First-principles data

We ran r2SCAN meta-GGA on a Zn atom (bonded to 5 O; to 4 O without the defect; 2.88 Å from the defect) at interstitial H (charge -1; as a hydroxyl; nearest metals Zn at 2.4 Å, Zn at 2.7 Å, Zn at 2.7 Å, In at 2.8 Å and In at 2.9 Å) in amorphous In-Zn oxide (In:Zn = 2:1) (remark: such values missed their lab check; a learned potential made the glass; it may ionize in a larger cell; metals trap two of the electrons, and in HSE06 such forms are almost never as stable as charge +1; includes a lasting rearrangement of the glass) and found that its electric quadrupole interaction constant C_Q(⁶⁷Zn) is 17.2 MHz and its EFG asymmetry parameter η is 0.34.
We ran LAK on r2SCAN geometries on a Zn atom (bonded to 4 O at 1.90 to 1.97 Å) in a-InGaZnO (In:Ga:Zn = 2:3:1) (quenched, defect-free, sample ID 3) (remark: such values missed their lab check; a learned potential made the glass) and found that its electric quadrupole interaction constant C_Q(⁶⁷Zn) is 24.4 MHz.
When a Zn atom (bonded to 4 O at 1.96 to 2.06 Å) in a-In-Zn-O (cation ratio In:Zn = 1:5) (quenched, defect-free, sample ID 3) is calculated with LAK on r2SCAN geometries (remark: such values missed their lab check; a learned potential made the glass), the electric quadrupole interaction constant C_Q(⁶⁷Zn) is -11.3 MHz.
When a Zn atom (with a share of the trapped electrons; neighbours O at 2.01, 2.04 and 2.05 Å; nearest metal Ga at 2.46 Å; 1.75 Å from the defect) at an O vacancy holding one H (charge -1; as H on metal; the missing O was bonded to 1 Ga and 3 Zn; nearest metals Ga at 1.6 Å, Zn at 1.7 Å, Zn at 2.1 Å, Zn at 2.2 Å and Zn at 3.0 Å) in a-Ga-Zn-O (cation ratio Ga:Zn = 1:5) is calculated with LAK on r2SCAN geometries (remark: such values missed their lab check; a learned potential made the glass; it may ionize in a larger cell; metals trap two of the electrons, and in HSE06 such forms are almost never as stable as charge +1), the electric quadrupole interaction constant C_Q(⁶⁷Zn) is -17.6 MHz and the EFG asymmetry parameter η is 0.80.
We ran r2SCAN meta-GGA on a Zn atom (bonded to 4 O; 2.36 Å from the defect) at interstitial H (charge -1; as a hydroxyl; nearest metals Zn at 2.4 Å, In at 2.5 Å, Zn at 2.6 Å, Zn at 3.0 Å and In at 3.0 Å) in a-InGaZnO (In:Ga:Zn = 2:1:2) (remark: such values missed their lab check; a learned potential made the glass; it may ionize in a larger cell; metals trap two of the electrons, and in HSE06 such forms are almost never as stable as charge +1; includes a lasting rearrangement of the glass; the sign means little, as η is near 1) and found that its electric quadrupole interaction constant C_Q(⁶⁷Zn) is -11.5 MHz and its EFG asymmetry parameter η is 0.91.
We ran HSE06 on r2SCAN geometries on a Zn atom (bonded to 4 O; 3.99 Å from the defect) at interstitial H (charge -1; as H on metal; nearest metals Zn at 1.6 Å, In at 1.8 Å, Zn at 2.3 Å, Zn at 3.3 Å and In at 3.4 Å) in a-In-Zn-O (cation ratio In:Zn = 1:2) (remark: such values missed their lab check; a learned potential made the glass; usually not the lowest form at this charge) and found that its electric quadrupole interaction constant C_Q(⁶⁷Zn) is 22.1 MHz.
When a Zn atom (bonded to 4 O at 1.94 to 2.17 Å) in amorphous In-Zn oxide (In:Zn = 1:3) (defect-free, quenched sample 5) is calculated with LAK on r2SCAN geometries (remark: such values missed their lab check; a learned potential made the glass), the electric quadrupole interaction constant C_Q(⁶⁷Zn) is 27.2 MHz.
We ran r2SCAN meta-GGA on a Zn atom (bonded to 4 O; 3.38 Å from the defect) at an O vacancy holding two H (charge +2; as one H on metal and a hydroxyl; the missing O was bonded to 2 Ga and 1 Zn; nearest metals Ga at 1.8 Å, Zn at 2.2 Å, Ga at 2.9 Å, Zn at 3.1 Å and Ga at 3.2 Å) in a-Ga-Zn-O (cation ratio Ga:Zn = 1:1) (remark: such values missed their lab check; a learned potential made the glass) and found that its electric quadrupole interaction constant C_Q(⁶⁷Zn) is -13.9 MHz and its EFG asymmetry parameter η is 0.54.